First-principles data

CoPt2Cu(11-20) surface [No. 166], 13.4 Å film by PET-OMat-S (machine-learned potential) => surface formation energy 2.0 J/m2
Y5AgIn4 [P4/mmm], (101) surface, 10.5 Å film by DFT-PBEsol => surface formation energy 1.3 J/m2